Calculated properties

MoGeSi (Cmmm, orthorhombic) / LDA / near-Fermi-level density of states (DOS, window half-width ≈ 0.2 eV) 0.134 states/eV per atom
Ni3Sb (Pm-3m) / HSE / near-Fermi-level density of states (DOS, window half-width ≈ 0.2 eV) 0.655 states/eV per atom / average band velocity magnitude at E_F 4.089 10⁵ m/s
Co-Pd-Au-In compound CoPdAu2In (P3m1, trigonal) / LDA (remark: not the ground state) / near-Fermi-level density of states (DOS, window half-width ≈ 0.2 eV) 1.402 states/eV per atom / spin polarization near E_F -74.40 % / maximum site-projected spin moment 1.788 μ_B
Pt-Cu-Ga compound Pt2CuGa (Pmmm, orthorhombic) / LDA / near-Fermi-level density of states (DOS, window half-width ≈ 0.2 eV) 0.253 states/eV per atom / average band velocity magnitude at E_F 8.551 10⁵ m/s
CoSi2Al6 (P-62m), on the lattice of CoGa2Al6 / GGA-PBEsol / near-Fermi-level density of states (DOS, window half-width ≈ 0.2 eV) 0.353 states/eV per atom
SrNi3 (R-3m) / r²SCAN / near-Fermi-level density of states (DOS, window half-width ≈ 0.2 eV) 0.893 states/eV per atom / average band velocity magnitude at E_F 3.051 10⁵ m/s / Voigt–Reuss–Hill shear modulus 38.04 GPa / E_Hill 99.21 GPa / c11 217.2 GPa / c12 70.92 GPa
Zn-Hf-Pt-Pd compound ZnHfPtPd (F-43m, cubic) / LDA / near-Fermi-level density of states (DOS, window half-width ≈ 0.2 eV) 0.512 states/eV per atom / average band velocity magnitude at E_F 5.745 10⁵ m/s
CoNiSi2 (Pmc21) / rev-vdW-DF2 / near-Fermi-level density of states (DOS, window half-width ≈ 0.2 eV) 0.333 states/eV per atom
Nb-Al compound NbAl (P213, cubic) / optPBE-vdW / near-Fermi-level density of states (DOS, window half-width ≈ 0.2 eV) 0.875 states/eV per atom
CrB-type YGe (Cmcm, orthorhombic), [100] axis strained by -3.6%, remaining dimensions unchanged / r2SCAN+SOC / near-Fermi-level density of states (DOS, window half-width ≈ 0.2 eV) 0.484 states/eV per atom / average band velocity magnitude at E_F 4.709 10⁵ m/s / axial stress under uniaxial loading (tensile positive) -6.435 GPa
niobium molybdenum sulfide (NbMoS4) (Amm2, orthorhombic) / GFN1-xTB (tight binding) (remark: doubtful: it relaxed to a cell whose proportions differ from the given one's by over 8%) / near-Fermi-level density of states (DOS, window half-width ≈ 0.2 eV) 0.798 states/eV per atom
Ru-Pb compound RuPb (Pm-3m, cubic) / r²SCAN (remark: doubtful) / near-Fermi-level density of states (DOS, window half-width ≈ 0.2 eV) 0.249 states/eV per atom